Simulation summary

## N₇OTi₈ (space group #225)
DFT-r2SCAN results
titanium 3d occupation number per atom: 2.5
centre of gravity of the occupied Ti 3d states with respect to the Fermi energy: -3.98 eV
oxygen 2p occupation number per atom: 5.0
centre of gravity of the occupied O 2p states with respect to the Fermi energy: -6.75 eV
nitrogen 2p occupation number per atom: 4.2
centre of gravity of the occupied N 2p states with respect to the Fermi energy: -5.66 eV

## I₃NaPb (space group #161)
r2SCAN+rVV10 results
cell volume per atom: 40.1 Å³ per atom

## HfRh5Si (space group P4/mmm)
DFT-r2SCAN results
minimum Rh–Si interatomic distance: 2.41 angstrom
closest Rh–Rh contact distance: 2.73 angstrom
minimum Hf–Rh interatomic distance: 2.77 angstrom

## HfIn₂Pd₉ (space group #123)
DFT-r2SCAN results
minimum Hf–Pd interatomic distance: 2.79 angstrom
closest Pd–Pd contact distance: 2.79 angstrom
minimum Pd–In interatomic distance: 2.81 angstrom

## Cl₉Cs₃NaPu₂ (space group #164)
r2SCAN+U results
electric field gradient V_zz at Na: -0.07 ×10²¹ V/m²
EFG asymmetry parameter η at the Na site: 0.69
magnitude of e²qQ/h at the Na site: 0.179 MHz
highest Na NQR frequency: 0.096 MHz

## AgF₁₂Fr₂Ga₃ (space group #166)
DFT-r2SCAN results
cell volume per atom: 16.2 Å³ per atom

## Al₄Ga₃La₂Zn (space group #115)
DFT-r2SCAN results
bare Drude plasma energy: 4.13 eV
lowest principal unscreened plasma frequency: 3.55 eV
energy of the lowest plasmon mode: 13.49 eV
−ε_1/ε_2 at 633 nm: 0.07
total solar absorptance of an opaque surface: 38 %
visible transmittance T_vis at a film thickness of 10 nm: 17 %

## CaPt2Ge2 (space group P4/nmm)
DFT-r2SCAN results
cell volume per atom: 18.8 Å³ per atom

## MnO₇Ra₂Si₂ (space group #113)
r2SCAN+U results
minimum Si–O interatomic distance: 1.61 angstrom
minimum Mn–O interatomic distance: 2.06 angstrom
minimum Ra–O interatomic distance: 2.74 angstrom

## K₃NbSe₄ (space group #62)
r2SCAN+rVV10 results
cell volume per atom: 31.9 Å³ per atom

## AuGa₆Zn₁₂ (space group #148)
DFT-r2SCAN results
imaginary part of the interband dielectric function at 0.5 eV: 192
imaginary part of the interband dielectric function at 0.75 eV: 130
imaginary part of the interband dielectric function at 1 eV: 87
imaginary part of the interband dielectric function at 1.25 eV: 57
imaginary part of the interband dielectric function at 1.5 eV: 42
imaginary part of the interband dielectric function at 2 eV: 31

## Zn2(O2)(SeO4)2 (space group P21/c)
DFT-r2SCAN results
magnetic polarization J: 0.11 T

## Mn₅Nb₆Ru (space group #71)
DFT-r2SCAN results
minimum Nb–Mn interatomic distance: 2.62 angstrom
minimum Nb–Ru interatomic distance: 2.68 angstrom

## CaMn₂O₈Sr₃ (space group #99)
r2SCAN+U results
elastic constant C11: 276 GPa
elastic constant C12: 76.7 GPa
elastic constant C13: 78.5 GPa
elastic constant C33: 258 GPa
elastic constant C44: 74.2 GPa
elastic constant C66: 98.9 GPa

## Sr3Pt2Bi4 (space group C2/m)
r2SCAN+rVV10 results
cell volume per atom: 29.3 Å³ per atom

## AgLa₂Rh₃Sb₄ (space group #115)
DFT-r2SCAN results
minimum Rh–Sb interatomic distance: 2.59 angstrom
minimum Ag–Sb interatomic distance: 2.73 angstrom
minimum La–Sb interatomic distance: 3.47 angstrom